First-principles data

H-covered Si(110), reaction SiCl2(g) + H* → SiHCl2* (insertion in a surface bond) at a surface Si atom, 1.25 nm² cell | transition-state theory on HSE06-D3(BJ)//r²SCAN+rVV10 (remark: not checked against measurements) | log10 of the rate constant of crossing the barrier in s⁻¹ (from the adsorbed state, 800 °C): 9.5 | log10 of the rate constant of crossing the barrier in s⁻¹ (from the adsorbed state, 1000 °C): 9.9
alpha-cristobalite SiO2 (101) surface, single silanol coverage 4.9 /nm², reaction O-Sn(NMe2)3* → O-SnH(NMe2)2* + MeN=CH2 (β-hydride elimination; following O-H* + Sn(NMe2)4 → O-Sn(NMe2)3* + HNMe2; the grafted Sn is bonded to one O of the surface), A = 1.63 nm² per surface cell | transition-state theory on r²SCAN+rVV10 (remark: not checked against measurements) | log10 of the rate constant of crossing the barrier in s⁻¹ (100 °C): -14.1 | log10 of the rate constant of crossing the barrier in s⁻¹ (200 °C): -8.4 | log10 of the rate constant of crossing the barrier in s⁻¹ (300 °C): -4.6 | log10 of the rate constant of crossing the barrier in s⁻¹ (400 °C): -2.0